Calculated properties

Zr2HfP (P4_2/n); r2SCAN meta-GGA; volume: 19.4 Å³/atom